First-principles data

Formula & Symmetry & Functional & Result \\
\hline
orthorhombic Ca1 Ni5 Si2 & Immm, orthorhombic & anisotropic Eliashberg theory in r2SCAN & T$_{c}$ (anisotropic Eliashberg, r2SCAN, any SOC correction included) 0.0 K \\
tetragonal Sn2 Tm1 Zn1 & P4/nmm, tetragonal & r2SCAN, from the optical spectrum & free-carrier plasma energy 5.45 eV \\